Q: What does hybrid DFT (HSE06) give for anatase TiO2 (I41/amd) (+2.25% shear strain between [001] and [110])?
A: The electron effective mass is 0.61 mₑ.
Experimentally, unstrained TiO2 (anatase, I41/amd) has an electron mass of 1 m_e (approximate).

Q: What does DFT (r2SCAN) give for Zr₄Rh₄SbAs₃ (P4̄3m)?
A: The electron effective mass is 0.35 mₑ.

Task: estimate the HISS result for COSe (R3m).
Answer: electron effective mass 1.32 mₑ

Q: What does DFT-PBEsol give for Ga₄B₃As₇ (R3m) (-1% biaxial strain in the (0001) plane) (remark: doubtful: the gap is so narrow that the bands may be inverted)?
A: The electron effective mass is 0.27 mₑ.

Task: estimate the DFT (r2SCAN) result for Si₃CO₈ (C2).
Answer: electron effective mass 0.59 mₑ

Task: estimate the DFT-PBEsol result for Sr2AlNbO6 (Fm-3m) (+3% biaxial strain in the (001) plane).
Answer: electron effective mass 0.92 mₑ

Task: estimate the WC result for Mg₂RuH₆ (Fm3̄m) (at 3 GPa).
Answer: electron effective mass 0.70 mₑ

Q: What does DFT (r2SCAN) give for MgScAlTe₄ (I4̄) (+1% uniaxial strain along [110], other dimensions held)?
A: The electron effective mass is 0.58 mₑ.

Q: What does optB86b-vdW+U+SOC give for Ba2CN2Cl2 (C2/m)?
A: The electron effective mass is 0.48 mₑ.

Q: What does DFT-PBEsol give for Ba₂Sr₂Se₃Te (I4/mmm)?
A: The electron effective mass is 0.36 mₑ.

Q: What does DFT-PBEsol give for Pb₂Hf₇O₁₆ (R3̄) (+5.4% shear strain between [1-100] and [0001])?
A: The electron effective mass is 0.76 mₑ.

Q: What does r2SCAN+D3(BJ) give for C₂₂H₁₈N₄O₆S₂ (P2₁/c) (+1.5% uniaxial strain along [100]) (remark: doubtful)?
A: The electron effective mass is 5.39 mₑ.